First-principles data

We ran PBE on HfRuTiN₃ (P3m1, #156) and found that its enthalpy of formation is -0.96 eV atom⁻¹.

We ran HSE06 on half-Heusler HfPtGe (F4̄3m, #216) and found that its theoretical bandgap is 1.60 eV.

We ran PBE on TiO₂ (Fd3̄m, #227) (at a pressure of 4.5 GPa) (remark: without LO-TO splitting) and found that its top zone-centre optical mode is 1036 cm^-1. Experimentally, TiO2 (rutile, P42/mnm) at ambient pressure has a highest zone-centre phonon of 826 cm⁻¹ (B2g, highest Raman-active mode).

When TaCrCN (R3m, #160) is calculated with SevenNet-l3i5 (machine-learned potential) (remark: without LO-TO splitting), the top zone-centre optical mode is 744 cm^-1.

We ran vdW-DF-C09 on ordered InSe₀.₅S₀.₅ (P6̄m2, #187) and found that its cell volume per atom is 27.8 Å^3/atom.

When CoPd (Pm3̄m, #221) is calculated with PBEsol, the a is 2.951 Å, the D_calc is 10.69 g cm⁻³ and the average distance from each atom to its closest neighbor is 2.555 Å.

When Cs₄CaPb₃Br₁₂ (Im3̄m, #229) is calculated with PBEsol, the electron effective mass m* is 0.27 m_e.

We ran PBE on rock-salt ZrN (Fm-3m) and found that its mean density of states in a window of roughly ±0.2 eV centred on EF is 0.339 states/eV per atom.

When HfSiC₂ (P6₃mc, #186) is calculated with SevenNet-0 (machine-learned potential), the softest optical mode frequency at q = 0 (negative if unstable) is 53.34 cm^-1.

We ran PBE on Al3PAs2 (P3m1) (+1.5% biaxial strain in the (0001) plane) and found that its theoretical Eg (direct) is 1.944 eV.

We ran HSE06@PBE on marcasite-type RuP2 (Pnnm) and found that its theoretical Eg (direct) is 1.700 eV.

We ran r2SCAN on NaCoSiO4 (Pnma) and found that its largest on-site spin moment is 3.030 Bohr magnetons.